Calculated properties

Calculations on rutile TiO2 with 1 Al for Ti and 1 F for O in 8 formula units (lowest arrangement found, (110) film at +2% biaxial strain, space group P1) with DFT-PBEsol (remark: not checked against measurements) yield a deformation energy vs. the unstressed lattice of 34.8 meV per formula unit and an avg. in-plane stress (tensile +, compressive −) of 7.9 GPa.
With r2SCAN+rVV10, we obtain for perovskite SrTiO3 with 3 Ba for Sr in 4 formula units (lowest arrangement found, (001) film clamped to the lattice of SrMoO3, space group Pm) (remark: not checked against measurements; for one orientation of the dopants) a deformation energy vs. the unstressed lattice of 0.9 meV per formula unit, an avg. in-plane stress (tensile +, compressive −) of -0.6 GPa and an ε$_{biaxial}$ (positive in tension) of -0.43 %.
Calculations on SrTiO$_3$ (perovskite, 4 f.u. cell, 1 Zr in place of Ti) ((111) film clamped to the lattice of SrRuO3, space group P1) with DFT (LDA) (remark: not checked against measurements; for one orientation of the dopants) yield a deformation energy vs. the unstressed lattice of 15.0 meV per formula unit, an avg. in-plane stress (tensile +, compressive −) of -3.6 GPa and an ε$_{biaxial}$ (positive in tension) of -1.12 %.
With r2SCAN+rVV10, we obtain for rutile-structured TiO$_2$ with 1 aluminum substituted for titanium and 1 interstitially incorporated hydrogen per 8 formula units (lowest arrangement found, (110) film at 0% biaxial strain, space group P1) (remark: not checked against measurements) a deformation energy vs. the unstressed lattice of 0.0 meV per formula unit and an avg. in-plane stress (tensile +, compressive −) of 0.0 GPa.
Calculations on perovskite LaScO3 ((001) film at +2% biaxial strain, space group P21/m) with DFT-PBEsol (remark: not checked against measurements) yield a deformation energy vs. the unstressed lattice of 47.5 meV per formula unit and an avg. in-plane stress (tensile +, compressive −) of 5.5 GPa.
With DFT-PBEsol, we obtain for rutile TiO2 ((100) film strained 25% of the way to the lattice of WO2, space group C2) (remark: not checked against measurements; its symmetry isn't settled) a deformation energy vs. the unstressed lattice of 9.8 meV per formula unit, an avg. in-plane stress (tensile +, compressive −) of -1.9 GPa, an in-plane strain ε$_a$ imposed through the basal lattice constant (tensile > 0) of 1.62 % and an in-plane film strain due to the mismatch in c (positive if tensile) of -1.45 %.
With r2SCAN+rVV10, we obtain for KTaO$_3$ in its perovskite form ((001) film at -3% biaxial strain, space group P4mm) (remark: not checked against measurements; functionals give different space groups) a deformation energy vs. the unstressed lattice of 179.8 meV per formula unit and an avg. in-plane stress (tensile +, compressive −) of -14.4 GPa.
Calculations on TiO$_2$:Al (rutile, 2 Al_Ti + 1 V_O in 16 f.u.) (lowest arrangement found, (100) film at -1% biaxial strain, space group Cm) with DFT (LDA) (remark: not checked against measurements; the rutile cell can't hold a distortion that may lower it) yield a deformation energy vs. the unstressed lattice of 5.8 meV per formula unit and an avg. in-plane stress (tensile +, compressive −) of -3.2 GPa.
Calculations on SrTiO$_3$ (perovskite, 4 f.u. cell, 3 Ba in place of Sr) (lowest arrangement found, (110) film clamped to the lattice of SrRuO3, space group Pmm2) with DFT (LDA) (remark: not checked against measurements; for one orientation of the dopants) yield a deformation energy vs. the unstressed lattice of 30.7 meV per formula unit, an avg. in-plane stress (tensile +, compressive −) of -5.9 GPa and an ε$_{biaxial}$ (positive in tension) of -1.54 %.
Calculations on the Ruddlesden-Popper form of Sr$_2$ZrO$_4$ ((001) film at +2% biaxial strain, space group P42/ncm) with r2SCAN+rVV10 (remark: not checked against measurements) yield a deformation energy vs. the unstressed lattice of 57.2 meV per formula unit and an avg. in-plane stress (tensile +, compressive −) of 4.2 GPa.
With r2SCAN+rVV10, we obtain for TiO$_2$:Ga (rutile, 2 Ga_Ti + 1 V_O in 8 f.u.) (lowest arrangement found, (110) film clamped to the lattice of IrO2, space group P1) (remark: not checked against measurements; for one orientation of the dopants) a deformation energy vs. the unstressed lattice of 106.1 meV per formula unit, an avg. in-plane stress (tensile +, compressive −) of 6.5 GPa, an in-plane strain ε$_a$ imposed through the basal lattice constant (tensile > 0) of -2.33 % and an in-plane film strain due to the mismatch in c (positive if tensile) of 6.29 %.
With DFT-PBEsol, we obtain for SrTiO$_3$ (perovskite, 4 f.u. cell, 1 Zr in place of Ti) ((110) film at 0% biaxial strain, space group P1) (remark: not checked against measurements; for one orientation of the dopants) a deformation energy vs. the unstressed lattice of 2.8 meV per formula unit and an avg. in-plane stress (tensile +, compressive −) of -0.7 GPa.
With r2SCAN+rVV10, we obtain for TiO$_2$:Ga (rutile, 2 Ga_Ti + 1 V_O in 8 f.u.) (lowest arrangement found, (001) film at +2% biaxial strain, space group P1) (remark: not checked against measurements) a deformation energy vs. the unstressed lattice of 23.1 meV per formula unit and an avg. in-plane stress (tensile +, compressive −) of 5.6 GPa.
Calculations on silicon-alloyed rutile TiO$_2$ containing 1 Si in place of Ti per 8 formula units ((101) film clamped to the lattice of IrO2, space group P-1) with DFT-PBEsol (remark: not checked against measurements) yield a deformation energy vs. the unstressed lattice of 4.4 meV per formula unit, an avg. in-plane stress (tensile +, compressive −) of -0.4 GPa, an in-plane strain ε$_a$ imposed through the basal lattice constant (tensile > 0) of -1.72 % and an in-plane film strain due to the mismatch in c (positive if tensile) of 8.28 %.
Calculations on Be-substituted rocksalt MgO (4 Be_Mg per 16-f.u. cell) (one quasi-random cell, (111) film clamped to the lattice of NbN, space group P1) with r2SCAN+rVV10 (remark: not checked against measurements; the rock-salt cell is probably only metastable; the rock-salt cell is far from its ideal form; for one orientation of the dopants) yield a deformation energy vs. the unstressed lattice of 55.8 meV per formula unit, an avg. in-plane stress (tensile +, compressive −) of -0.3 GPa and an ε$_{biaxial}$ (positive in tension) of 5.99 %.
Calculations on perovskite SrTiO3 with 1 Zr for Ti in 4 formula units ((001) film clamped to the lattice of SrMoO3, space group P1) with DFT-PBEsol (remark: not checked against measurements; for one orientation of the dopants) yield a deformation energy vs. the unstressed lattice of 2.6 meV per formula unit, an avg. in-plane stress (tensile +, compressive −) of 1.1 GPa and an ε$_{biaxial}$ (positive in tension) of 0.10 %.